First-principles data

r2SCAN meta-GGA predicts that tetragonal GaRu2Sc [P4/mmm] has an imaginary dielectric function ε2 (interband only) at 3 eV of 14 and an imaginary dielectric function ε2 (interband only) at 5 eV of 13.
r2SCAN meta-GGA gives hexagonal PdIr2Mg3La3 [P-62m] an imaginary dielectric function ε2 (interband only) at 0.5 eV of 99, an imaginary dielectric function ε2 (interband only) at 0.75 eV of 59, an imaginary dielectric function ε2 (interband only) at 1 eV of 41, an imaginary dielectric function ε2 (interband only) at 1.25 eV of 31, an imaginary dielectric function ε2 (interband only) at 1.5 eV of 22 and an imaginary dielectric function ε2 (interband only) at 2 eV of 17.